Computed values

formula; symmetry; method; remark; result
cubic ZrRuSe; F-43m, cubic; PET-OMat-S (machine-learned potential); -; "shear modulus (VRH average) 76.49 GPa; E_Hill 195.3 GPa; elastic modulus C11 235.4 GPa; elastic modulus C12 101.0 GPa; elastic modulus C44 83.39 GPa; ν_VRH 0.277"
orthorhombic TiNb2WP4; Pmm2, orthorhombic; PET-OMat-S (machine-learned potential); -; "shear modulus (VRH average) 101.3 GPa; E_Hill 254.9 GPa; ν_VRH 0.258; longitudinal wave speed c_L in a polycrystal 6.554 km s⁻¹; polycrystalline transverse sound velocity 3.742 km s⁻¹; elastic Debye temperature θ_D 496.2 K"
orthorhombic ZnAlInO4; Imma, orthorhombic; DFT (PBEsol); -; "shear modulus (VRH average) 78.40 GPa; E_Hill 203.3 GPa; highest phonon frequency at q = 0 for the cell used in the calculation 645.9 cm-1; energy of mixing ΔE_mix (reference states: ZnAl2O4 and ZnIn2O4, both in space group Fd-3m) 64.92 meV/atom; ν_VRH 0.297; longitudinal wave speed c_L in a polycrystal 6.833 km s⁻¹"
triclinic Cu2Hg2In2TeS5; P1, triclinic; MACE-MPA-0 (machine-learned potential); -; "shear modulus (VRH average) 17.61 GPa; E_Hill 47.36 GPa; highest phonon frequency at q = 0 for the cell used in the calculation 292.8 cm-1; energy of mixing ΔE_mix (reference states: CuHgInTe3 and CuHgInS3, both in space group Cm) 16.35 meV/atom; ν_VRH 0.345; longitudinal wave speed c_L in a polycrystal 3.590 km s⁻¹"
CaGeF6; Fm-3m; vdW-DF2; -; "shear modulus (VRH average) 25.10 GPa; E_Hill 66.07 GPa; energy per atom referenced to the R-3 structure 12.70 meV/atom; ν_VRH 0.316"
rhombohedral Ag6TeO6; R-3, rhombohedral; SevenNet-0 (machine-learned potential); doubtful: it relaxed to a cell whose proportions differ from the given one's by over 8%; "shear modulus (VRH average) 10.79 GPa; E_Hill 29.94 GPa; elastic modulus C11 63.30 GPa; elastic modulus C12 31.49 GPa; elastic modulus C13 40.83 GPa; elastic modulus C33 47.72 GPa"
cubic Hf2RuAu; Fm-3m, cubic; SevenNet-l3i5 (machine-learned potential); -; "shear modulus (VRH average) 8.12 GPa; E_Hill 23.96 GPa; elastic modulus C11 167.8 GPa; elastic modulus C12 167.3 GPa; elastic modulus C44 25.87 GPa; ν_VRH 0.476"
cubic Cu7Ge; Fm-3m, cubic; GFN1-xTB (tight binding); -; "shear modulus (VRH average) 14.91 GPa; E_Hill 41.96 GPa; elastic modulus C11 88.85 GPa; elastic modulus C12 69.08 GPa; elastic modulus C44 19.63 GPa; ν_VRH 0.408"
MgLa2HfO6; R-3; PET-OMAD-S (machine-learned potential); -; "shear modulus (VRH average) 64.58 GPa; E_Hill 163.0 GPa; elastic modulus C11 227.8 GPa; elastic modulus C12 112.6 GPa; elastic modulus C13 40.14 GPa; elastic modulus C33 201.1 GPa"
triclinic Ta5Nb3AlGaGe2; P1, triclinic; PET-MAD-S 1.6 (machine-learned potential); -; "shear modulus (VRH average) 97.20 GPa; E_Hill 246.0 GPa; highest phonon frequency at q = 0 for the cell used in the calculation 410.8 cm-1; energy of mixing ΔE_mix (reference states: Ta8AlGaGe2 and Nb8AlGaGe2, both in space group P422) 0.377 meV/atom; ν_VRH 0.266; longitudinal wave speed c_L in a polycrystal 5.100 km s⁻¹"
orthorhombic Sc2WN4; Fddd, orthorhombic; PET-MAD-S 1.6+D3(BJ) (machine-learned potential); -; "shear modulus (VRH average) 56.96 GPa; E_Hill 151.8 GPa; ν_VRH 0.332; longitudinal wave speed c_L in a polycrystal 6.107 km s⁻¹; polycrystalline transverse sound velocity 3.060 km s⁻¹; elastic Debye temperature θ_D 436.2 K"
HgZnSeTe; R3m; Stillinger-Weber (force field); -; "shear modulus (VRH average) 19.12 GPa; E_Hill 51.46 GPa; elastic modulus C11 77.22 GPa; elastic modulus C12 41.54 GPa; elastic modulus C13 42.49 GPa; elastic modulus C33 94.38 GPa"